Computed values

bare (10-10) face of GaN, C atom (bonded to 3 H and C) of intact adsorbed EtSH, 1.01 nm⁻² coverage
functional: r2SCAN ΔSCF on r2SCAN+rVV10 geometries
remark: its lab check passed, but had no case like this; at best metastable, as a reacted form is lower
core-level C 1s binding energy (from the vacuum level of the adsorbate-free surface, calibrated to one measured line): 290.53 eV

amorphous indium zinc oxide with an atomic In:Zn ratio of 2:1, O atom (bonded to 1 In and 2 Zn; 3.18 Å from the defect) at interstitial H (charge -1; as a hydroxyl; nearest metals Zn at 2.4 Å, In at 2.6 Å, In at 2.7 Å, Zn at 2.8 Å and In at 2.9 Å)
functional: DFT (r2SCAN)
remark: not checked against measurements; a learned potential made the glass; it may ionize in a larger cell; metals trap two of the electrons, and in HSE06 such forms are almost never as stable as charge +1; includes a lasting rearrangement of the glass; without the cell's charged background, about 0.2 eV higher per unit of positive charge; with the core hole its sign may differ
initial-state O 1s binding-energy shift (relative to its element's mean in the defect-free film): -0.17 eV
initial-state O 1s binding-energy shift (relative to the same atom without the defect): 0.08 eV

bare β-Si3N4 (0001) surface, surface N atom (bonded to 2 Si, and to C of the adsorbate; 0.2 Å below the adsorbate-free surface's top heavy atom) beside reacted hexafluorobutadiene (split into C2F3 (on N and Si), C2F2 (on N and Si) and F (on Si)), 0.67 nm⁻² coverage
functional: r2SCAN ΔSCF on r2SCAN+rVV10 geometries
remark: its lab check passed, but had no case like this; the surface is metastable, as it has a lower form; other products may be lower; less sure, as electrons probably drifted into a level that the hole pulls down
core-level N 1s binding energy (from the vacuum level of the adsorbate-free surface, calibrated to one measured line): 405.36 eV
core-level N 1s binding-energy shift (relative to the substrate's own line): 2.73 eV
final-state (screening) part of the N 1s shift (relative to the substrate's own line): -0.17 eV

TiSi2 (titanium disilicide) (Cmcm), nitrogen interstitial, P_N2 = 1 bar, solid solution only, compounds not considered
functional: RPBE on rescaled r2SCAN geometries
remark: not checked against measurements
log10 of the solubility in N atoms per host atom (100 °C): -25.1
log10 of the solubility in N atoms per host atom (400 °C): -16.2
log10 of the solubility in N atoms per host atom (800 °C): -12.0

Si on Al's site near the interface of amorphous Al2O3 on amorphous SiO2, 1.0 Å into the amorphous Al2O3 from interface 2, at a site bonded to 4 O
functional: TASK
remark: one site in one model; shallow levels aren't counted
stable charge with the Fermi level at the VBM of amorphous Al2O3: 1 e
stable charge with the Fermi level at the CBM of amorphous Al2O3: -1 e

fcc Cu(111)/O/fcc Cu(111) junction with 28.6 O atoms per nm², stack order from bottom to top, close-packed directions parallel, twin-related electrodes
functional: DFT (r2SCAN)
remark: an idealized interface; a lower structure may exist
mean Bader charge of the interlayer's O atoms: -1.14 e
shortest O-Cu distance: 1.82 Å

AlN (aluminium nitride), complex formed by a carbon atom occupying a nitrogen lattice site and a silicon atom occupying an aluminum lattice site, charge +1, Cs symmetry, atom: the defect's Si, with 3 N and 1 C as neighbours
functional: DFT (r2SCAN)
single-atom (Einstein) wavenumber (stiffest axis, with all other atoms held): 569 cm-1
single-atom (Einstein) wavenumber (middle axis, with all other atoms held): 537 cm-1
single-atom (Einstein) wavenumber (softest axis, with all other atoms held): 507 cm-1

Si0.5Ge0.5(100)-(2×1) with the single dangling bond of every dimer atom passivated by H, band of the C-C stretch of CH3 bonded to C (mixed with the rock of CH3 bonded to C; the higher in wavenumber of 2 such; 3 modes per cell) at the reacting site after the step Si-H* + Hf(NEtMe)4 → Si-Hf(NEtMe)3* + HNEtMe, cell area 1.2 nm²
functional: r2SCAN+rVV10
remark: one random arrangement of the alloy; the product may have lower forms
mean length of the stretching bonds: 1.524 Å
Cartesian force constant between the bond's two atoms (along the bond): 17.5 eV/Å²
share of the named motion in the band: 33 %

gaseous ZnHBr, name: bromohydridozinc
functional: binary-encounter-Bethe (BEB) theory on G0W0 levels//ωB97X-D3(BJ)
remark: this method missed its lab check
peak total electron-impact ionization cross section: 7.70 Å²

amorphous indium zinc oxide with an atomic In:Zn ratio of 1:2, O atom (bonded to 1 In and 3 Zn; 3.87 Å from the defect) at interstitial H (charge -1; as a hydroxyl; nearest metals Zn at 2.4 Å, Zn at 2.4 Å, In at 2.6 Å, In at 2.7 Å and Zn at 2.7 Å)
functional: DFT (r2SCAN)
remark: not checked against measurements; a learned potential made the glass; it may ionize in a larger cell; metals trap two of the electrons, and in HSE06 such forms are almost never as stable as charge +1; includes a lasting rearrangement of the glass; without the cell's charged background, about 0.2 eV higher per unit of positive charge; with the core hole its sign may differ
initial-state O 1s binding-energy shift (relative to its element's mean in the defect-free film): 0.35 eV
initial-state O 1s binding-energy shift (relative to the same atom without the defect): -0.12 eV

gaseous BaS, name: barium monosulfide
functional: binary-encounter-Bethe (BEB) theory on G0W0 levels//ωB97X-D3(BJ)
remark: not checked against measurements; too low, as an outer core shell is left out
total electron-impact ionization cross section at 50 eV: 16.6 Å²
total electron-impact ionization cross section at 70 eV: 14.9 Å²
total electron-impact ionization cross section at 100 eV: 12.8 Å²
total electron-impact ionization cross section at 200 eV: 8.51 Å²
total electron-impact ionization cross section at 500 eV: 4.38 Å²
total electron-impact ionization cross section at 1000 eV: 2.51 Å²

bare monoclinic HfO2(-111), ligand transfer O* + SOF2 → O-SOF* + F*, which hands F to a top Hf atom (originally bonded to 6 O), 1.31 nm² cell
functional: ωB97M-V//r2SCAN+rVV10
remark: not checked against measurements
adsorption energy before reaction (negative if bound): -1.06 eV
reaction energy (from the separated reactants to the product): -2.76 eV